{"compound": "YGa4BN6", "space_group": "P3m1", "method": "DFT (PBEsol)", "ρ_calc [g/cm3]": 5.604, "average nearest-neighbor distance [Å]": 1.877, "a [Å]": 3.180, "unit-cell parameter c [Å]": 15.66, "⟨d⟩ from the Y site to its 4 NNs [Å]": 2.156}